First-principles data

adsorbate-free β-Si3N4(0001), surface Si atom (bonded to 3 N, and to N of the adsorbate; 0.2 Å below the adsorbate-free surface's top heavy atom; one of 2 alike) beside intact adsorbed HfCp(NMe2)3, surface coverage 0.67 nm⁻² by r2SCAN on r2SCAN+rVV10 geometries (remark: the surface is metastable, as it has a lower form; partly dissociated, with a bond stretched by over 18%; at best metastable, as a reacted form is lower) -> atoms-in-molecules (AIM) charge on Si in the ground state 3.04 e, Si Bader charge (core-hole state, incl. hole charge) 2.93 e, range of initial-state Si 2p3/2 core-level shifts among like atoms (max − min) 0.18 eV
4H-SiC, complex formed by silicon-site titanium and a carbon vacancy (Ti_{Si}–V_{C}), 4H polytype, charge -2, on the C site with 4 Si at 1.88 to 1.90 Å and the Si site with 4 C at 1.88 to 1.89 Å, atom: Si with 3 C at 1.92 to 1.96 Å and 1 Ti at 2.64 Å, 1.8 Å from the defect by DFT-r2SCAN -> QTAIM atomic charge of Si in the ground state 1.65 e, defect-induced change in the Bader charge on silicon -1.09 e
bare monoclinic ZrO2(-111), Si atom (in C2H6ClSi; bonded to 2 C and Cl, and to O of the surface) of reacted SiMe2Cl2 (split into C2H6ClSi (on O and Zr) and Cl (on Zr)), coverage 0.75 per nm² by r2SCAN on r2SCAN+rVV10 geometries (remark: other products may be lower) -> atoms-in-molecules (AIM) charge on Si in the ground state 2.90 e, Si Bader charge (core-hole state, incl. hole charge) 2.24 e, increase in the adsorbate's Bader electron population with the core hole (an overestimate of the charge transfer) 0.29
bare Si(100), with buckled dimers (p(2×2)), Si atom (in Cl2Si; bonded to 2 Cl, and to 2 Si of the surface) of the adsorbed product of the step SiCl3* → SiCl2* + Cl* (earlier: Si2Cl6 dissociates at its bond to SiCl3; SiCl3 = trichlorosilyl), coverage 0.85 per nm² by r2SCAN on r2SCAN+rVV10 geometries (remark: the product may have lower forms) -> atoms-in-molecules (AIM) charge on Si in the ground state 1.41 e, Si Bader charge (core-hole state, incl. hole charge) 0.54 e, increase in the adsorbate's Bader electron population with the core hole (an overestimate of the charge transfer) 1.15
clean NiSi(010) surface (indexed in Pnma with b as the shortest axis), surface Si atom (bonded to 4 Ni, and to Cl and Nb of the adsorbate; 0.2 Å above the adsorbate-free surface's top heavy atom) beside reacted NbCl5 (split into Cl3Nb (on Ni and Si), Cl (on Si) and Cl (on Ni and Si)), surface coverage 0.89 nm⁻² by r2SCAN on r2SCAN+rVV10 geometries (remark: the thin slab distorts; the surface is metastable, as it has a lower form; other products may be lower) -> atoms-in-molecules (AIM) charge on Si in the ground state 0.56 e, Si Bader charge (core-hole state, incl. hole charge) -0.08 e
dried amorphous SiO2, with strained, exposed Si and 1.4 free OH per nm², surface Si atom (bonded to H and 3 O; 1.4 Å below the adsorbate-free surface's top heavy atom) beside reacted SiH3(NMe2) (split into C2H8NSi (on O) and H (on Si)), coverage 0.69 per nm² by r2SCAN on r2SCAN+rVV10 geometries (remark: one small patch, and a learned potential made the glass; the surface is metastable, as it has a lower form; other products may be lower) -> atoms-in-molecules (AIM) charge on Si in the ground state 3.10 e, Si Bader charge (core-hole state, incl. hole charge) 3.07 e
ruthenium (0001) bearing a complete H adlayer in the fcc positions, Si atom (bonded to 2 H and 2 N, and to 3 Ru of the surface) of intact adsorbed SiH2(NEt2)2, surface coverage 0.63 nm⁻² by r2SCAN on r2SCAN+rVV10 geometries (remark: at best metastable, as a reacted form is lower) -> atoms-in-molecules (AIM) charge on Si in the ground state 2.50 e, Si Bader charge (core-hole state, incl. hole charge) 1.69 e, increase in the adsorbate's Bader electron population with the core hole (an overestimate of the charge transfer) 1.01
pristine hexagonal La2O3(0001), Si atom (in Cl4Si2; bonded to 2 Cl and Si, and to O of the surface; one of 2 alike) of reacted Si2Cl6 (split into Cl4Si2 (on La and O) and 2 × Cl (on La)), surface coverage 0.83 nm⁻² by r2SCAN on r2SCAN+rVV10 geometries (remark: other products may be lower; a little less sure, as it converged slowly) -> Si Bader charge (core-hole state, incl. hole charge) 1.65 e, increase in the adsorbate's Bader electron population with the core hole (an overestimate of the charge transfer) 0.34
Si0.5Ge0.5(100)-(2×1) with the dangling bond of every dimer atom saturated by one Cl, surface Si atom (bonded to Cl and 2 Ge, and to F of the adsorbate; 1.2 Å below the adsorbate-free surface's top heavy atom) beside reacted F2 (split into 2 × F (on Si)), surface coverage 0.82 nm⁻² by r2SCAN on r2SCAN+rVV10 geometries (remark: one random arrangement of the alloy; other products may be lower) -> atoms-in-molecules (AIM) charge on Si in the ground state 1.78 e, Si Bader charge (core-hole state, incl. hole charge) 1.22 e